At the r²SCAN level, NdSmO<sub>2</sub>Cl<sub>2</sub> (No. 99) shows a mean Nd Bader volume of 16.9 Å^3, a mean Sm Bader volume of 16.1 Å^3, a mean O Bader volume of 12.5 Å^3 and a mean Cl Bader volume of 25.6 Å^3.